Simulation summary

Task: estimate the r²SCAN shifted to the HSE06 gap result for weberite-type La<sub>3</sub>TaO<sub>7</sub> (Cmcm).
Answer: onset of direct absorption at 1 per μm 5.30 eV, calculated onset above band gap 0.27 eV, onset of direct absorption at 10 per μm 5.46 eV, direct absorption at 589 nm 0.00 per μm and efficiency of an ideal solar cell 0.5 μm thick by direct absorption 0.0 %

Q: What does DFT (r2SCAN) give for CoIr<sub>3</sub> (P-6m2)?
A: The electrons per atom (filled shells, Co 3d) is 7.6, the band centre from the Fermi level (filled shells, Co 3d) is -2.87 eV, the electrons per atom (filled shells, Ir 5d) is 7.9 and the band centre from the Fermi level (filled shells, Ir 5d) is -3.94 eV.